At the DFT (PBEsol) level, P substituting for S in CaLa2S4 (space group I-42d) (1 in 16) (remark: doubtful) shows a total magnetic moment per cell of 0.111 μB and a maximum site-projected spin moment of 0.042 μB.

At the r2SCAN meta-GGA level, a neutral cadmium vacancy (next to 1 S and 3 Se) in Cd2SSe (space group P3m1, trigonal) (supercell of 32 atoms) (remark: doubtful) shows a total magnetic moment per cell of 0.124 μB and a maximum site-projected spin moment of 0.030 μB.

According to DFT (PBEsol), substitutional molybdenum on the tantalum site in TaNbCo4 (space group F-43m, cubic) (sublattice concentration 1/4) (remark: doubtful) has a total magnetic moment per cell of 2.697 μB and a maximum site-projected spin moment of 0.205 μB.

At the DFT (PBEsol) level, a neutral indium antisite on the antimony site (site 3 of 5) in In4Al4As3Sb5 (space group Cm, monoclinic) (supercell of 48 atoms) (remark: doubtful: the moment doesn't fit the electron count, so bands are partly filled on this k-mesh) shows a total magnetic moment per cell of 1.042 μB and a maximum site-projected spin moment of 0.075 μB.

According to TPSS, substitutional phosphorus on the sulfur site in MoSSe (space group P-6m2, hexagonal) (25% P doping) (remark: doubtful) has a total magnetic moment per cell of 0.149 μB and a maximum site-projected spin moment of 0.107 μB.

According to DFT (PBE), Mg substituting for Cr in CrVO3 (space group R32) (1 in 8) (remark: doubtful: the moment doesn't fit the electron count, so bands are partly filled on this k-mesh) has a total magnetic moment per cell of 2.833 μB and a maximum site-projected spin moment of 2.224 μB.

At the r2SCAN meta-GGA level, substitutional phosphorus on the oxygen site in HCaOCl (space group P6_3mc, hexagonal) (25% P doping) (remark: doubtful: the moment doesn't fit the electron count, so bands are partly filled on this k-mesh) shows a total magnetic moment per cell of 0.844 μB and a maximum site-projected spin moment of 0.383 μB.

At the r2SCAN meta-GGA level, a neutral zinc vacancy (next to 3 S and 1 Se) in Cd3Zn3S5Se (space group P3m1, trigonal) (supercell of 36 atoms) (remark: doubtful: the moment doesn't fit the electron count, so bands are partly filled on this k-mesh) shows a total magnetic moment per cell of 1.111 μB and a maximum site-projected spin moment of 0.144 μB.

According to PW91, a neutral As vacancy (next to 4 Ga) in InGa3As2Sb2 (space group P3m1) (under +1.6% of biaxial strain in the (0001) plane, 32-atom cell) (remark: doubtful) has a total magnetic moment per cell of 0.316 μB and a maximum site-projected spin moment of 0.023 μB.

According to r2SCAN meta-GGA, a neutral cadmium vacancy (site 3 of 3) in MgCd3Zn2O6 (space group P3m1, trigonal) (supercell of 36 atoms) has a total magnetic moment per cell of 2 μB and a maximum site-projected spin moment of 0.440 μB.

At the mBJ level, As substituting for S in zinc-blende BeS (space group F-43m) (6.25% As) (remark: doubtful) shows a total magnetic moment per cell of 1 μB.

According to mBJ, substitutional nitrogen on the oxygen site (site 3 of 4) in Y2TaNbO8 (space group P2, monoclinic) (6.25% N doping) has a total magnetic moment per cell of 1 μB and a maximum site-projected spin moment of 0.564 μB.

At the DFT (PBEsol) level, substitutional fluorine on the oxygen site (6-fold site) in Sr2TiRuO6 (space group I4/m, tetragonal) (16.7% F doping) shows a total magnetic moment per cell of 0.834 μB and a maximum site-projected spin moment of 0.614 μB.

According to PBEsol+D3(BJ), a neutral bromine vacancy in alpha-BeBr2 (supercell of 30 atoms) has a total magnetic moment per cell of 1 μB and a maximum site-projected spin moment of 0.074 μB.

According to DFT-LDA, substitutional phosphorus on the germanium site (site 3 of 5) in Si3Ge5 (space group P3m1, trigonal) (20% P doping) (remark: doubtful) has a total magnetic moment per cell of 0.004 μB and a maximum site-projected spin moment of 0.001 μB.

According to SCAN, Cd substituting for In in ScIn2AlN4 (space group P-42m) (25% Cd) has a total magnetic moment per cell of 1 μB and a maximum site-projected spin moment of 0.178 μB.